Computed values

When Co₂ErGe₂ (I4/mmm) is calculated with r2SCAN, the color coordinate L* is 71, the CIELAB a* is 3, the CIELAB b* is -1 and the chroma C* is 3.